Q: What does PBEsol give for Be₂CdHgTe₄ (I4̄, no. 82) (remark: doubtful)?
A: The electron band mass is 0.15 m₀.

Task: estimate the PBEsol result for K₂NiCl₄ (P4/mmm, no. 123) (remark: doubtful).
Answer: electron band mass 1.34 m₀

Task: estimate the HLE17 result for Mg3Hg2Se5 (I-4m2).
Answer: electron band mass 0.20 m₀

Q: What does PBEsol give for NaBaHgSb (F4̄3m, no. 216)?
A: The electron band mass is 0.18 m₀.

Q: What does SG4 give for MgCaZn₃Te₅ (Imm2, no. 44)?
A: The electron band mass is 0.13 m₀.

Q: What does BEEF-vdW give for Pb₃Sb₂S₄Te₂ (R3̄m, no. 166)?
A: The electron band mass is 0.14 m₀.

Q: What does r2SCAN give for ScYAlN₃ (P3̄m1, no. 164)?
A: The electron band mass is 0.32 m₀.

Task: estimate the r2SCAN result for Ba2TlNbO6 (Fm-3m).
Answer: electron band mass 0.33 m₀

Task: estimate the r2SCAN result for GaInF₄ (C2/c, no. 15).
Answer: electron band mass 0.53 m₀

Task: estimate the r2SCAN result for Zn7Se3Te4 (R3m).
Answer: electron band mass 0.13 m₀

Task: estimate the PBEsol result for Al₂GaBAs₄ (Pmm2, no. 25).
Answer: electron band mass 0.20 m₀

Q: What does r2SCAN give for PbZnSe2 (Pmn21)?
A: The electron band mass is 0.47 m₀.